Simulation summary

bare (111)-oriented gold surface, surface Au atom (bonded to 9 Au, and to N of the adsorbate; 0.2 Å above the adsorbate-free surface's top heavy atom; one of 2 alike) beside the adsorbed product of the step SiMe3(NMe2) → SiMe3* + NMe2*, at a coverage of 0.86/nm² / RPBE ΔSCF on r²SCAN+rVV10 geometries (remark: its lab check passed, but had no case like this; the real surface's full reconstruction is left out; the product may have lower forms) / core-level Au 4f7/2 binding energy (from the Fermi level, calibrated to one measured line): 83.47 eV / core-level Au 4f7/2 binding-energy shift (relative to the substrate's own line): -0.47 eV